Simulation summary

K2AgTaS4 (Fddd) by r²SCAN+rVV10 → hole effective mass along the a axis 0.86 m_0, hole effective mass along the b axis 2.0 m_0, hole mass parallel to the c-axis 3.3 m_0
Ir8Ru (I4/mmm, no. 139) by r2SCAN → shortest Ir–Ir bond length 2.68 angstrom, nearest-neighbour bond length d(Ru–Ir) 2.70 angstrom